Computed values

Formula & Case & Theory & Remark & Result \\
\hline
amorphous HfO2 surface at a coverage of 6.7 OH per nm² & S atom (bonded to O of the surface) of adsorbed atomic S, 0.84 nm⁻² coverage & PBEsol ΔSCF on r2SCAN+rVV10 geometries & not checked against measurements; one small patch, and a learned potential made the glass; a bond of the surface opens & S 2p3/2 chemical shift referenced to the sulfur atom bonded to 2 H in the free H2S molecule -2.89 eV \\
silanol-terminated SiO2 (α-cristobalite, (101) face) with 4.9 single ≡Si–OH sites per nm² & S atom (in C2H6OSSb; bonded to H and Sb) of the adsorbed product of the step O-Sb(OEt)2* + H2S → O-Sb(OEt)(SH)* + EtOH (earlier: Sb(OEt)3 binds at O-H and loses OEt as EtOH), 0.61 nm⁻² coverage & HSE06 ΔSCF on r2SCAN+rVV10 geometries & not checked against measurements; the product may have lower forms; less sure, as electrons probably drifted into a level that the hole pulls down & S 2p3/2 chemical shift referenced to the sulfur atom bonded to 2 H in the free H2S molecule -1.89 eV \\
bare (10-10) face of GaN & S atom (in F3S; bonded to 3 F, and to N of the surface) of reacted SF6 (split into F3S (on N), F (on N) and 2 × F (on Ga)), 1.01 nm⁻² coverage & PBEsol ΔSCF on r2SCAN+rVV10 geometries & not checked against measurements; other products may be lower; less sure, as electrons probably drifted into a level that the hole pulls down & S 2p3/2 chemical shift referenced to the sulfur atom bonded to 6 F in the free SF6 molecule -6.80 eV \\
pristine W(110) & S atom (bonded to H and C, and to 2 W of the surface) of intact adsorbed BuSH, 0.88 nm⁻² coverage & PBEsol ΔSCF on r2SCAN+rVV10 geometries & not checked against measurements; at best metastable, as a reacted form is lower & core-level S 2p3/2 binding-energy shift (relative to S bonded to H and C in gaseous BuSH, after adding the adsorbate-free surface's work function) -0.10 eV \\